Computed values

HSE run on SrZnAsF, (100) film, about 8 Å thick, with Sb for the outermost As finished: electron affinity (EA) = 2.46 eV